r2SCAN+rVV10 run on Ba2Y3S6 [C2/m] finished: density = 4.04 g/cm^3, energy relative to the most stable decomposition products = 39 meV per atom, E_coh per atom = 5.68 eV/atom, DOS(EF) = 0.25 per eV per atom
DFT (r2SCAN) run on Zn2VO4 [#91], neutral O vacancy finished: change in net magnetic moment per vacancy = 2 Bohr magnetons